Simulation summary

revPBE+D3 run on Al3GaO6 (Cm) finished: ΔH_mix relative to Al2O3 (C2/m) and Ga2O3 (C2/m) = -0.270 meV atom⁻¹